DFT results

crystal & symmetry & case & method & mean electron mass [m_e] & experiment \\
\hline
Br$_{4}$Cl$_{2}$Cs$_{2}$Sn & I4/mmm, no. 139 & - & DFT-PBEsol & 0.40 & - \\
cubic Ba2BiTaO6 & Fm-3m & +3% uniaxial strain along [111] & DFT-PBE & 0.56 & - \\
4H-SZn & - & - & DFT (r2SCAN) & 0.19 & SZn (hexagonal (C6v)): electron mass = 0.28 m_e (single crystal) \\
CdZn5O6 & Cm & -1% uniaxial strain along [100] & DFT-PBE & 0.10 & - \\
Li$_{2}$NbO$_{6}$Ta & C2, no. 5 & (100) in-plane biaxial strain of +1% & DFT (r2SCAN) & 2.40 & - \\
Cd$_{3}$O$_{8}$Sc$_{2}$Si & Cm, no. 8 & lattice parameters set to Cd$_{3}$Ga$_{2}$SiO$_{8}$ values & DFT (r2SCAN) & 0.40 & - \\
C$_{2}$ISc$_{3}$ & P$\bar{3}$m1, no. 164 & - & DFT (r2SCAN) & 0.50 & - \\
AlIn$_{2}$N$_{4}$Y & I$\bar{4}$2m, no. 121 & - & DFT-PBE & 0.19 & - \\